Simulation summary

Within r²SCAN+rVV10, Hf4N3 (R3m) is found to have a V/N of 13.1 Å³/atom.
AgBiF4 (P4/mmm) was studied in r²SCAN+rVV10, where its V/N equals 14.9 Å³/atom.
Within HSE06+D3, Cd2SSe (I-42d) is found to have a V/N of 26.0 Å³/atom.
Within r²SCAN+rVV10, Bi12LaNi4 (Im-3) is found to have a V/N of 26.2 Å³/atom.